the gas-phase dissociation AlCl(OtBu) → AlCl + OtBu by PBE0-D3(BJ)//ωB97X-D3(BJ) (remark: not checked against measurements) → BDE at 0 K 2.88 eV